Simulation summary

## the aqueous cleavage of the Hf-O bond of Hf(OH)F2-OHf(OH)3 (a cluster model of HfO2) by HF2⁻, 3 further explicit waters, etchant at 1 mol/L, a path on which the metal first binds the new group
ωB97M-V/SMD//B3LYP-D4 results
remark: this method missed its lab check; includes the metal's uptake of water; the metal may hold too few waters; forms with a further bridge, which can be much lower, were left out
G_rel of the product complex (25 °C, reference: infinitely separated reactants): -187.0 kJ mol⁻¹

## m-HfO2(-111) fluorinated to 18.3 F atoms/nm², one impact of a neutral 25 eV Br atom, incident along the normal, on a line that passes 1.14 Å from F 1.0 Å above the top and 1.30 Å from Hf 0.5 Å below the top, slab at 0 K
r2SCAN+rVV10 on r2SCAN geometries results
remark: not checked against measurements; one trajectory, not a mean; too near zero to tell its sign
E(relaxed slab) + E(departed species at rest) − E(initial slab) − E(free projectile): 0.02 eV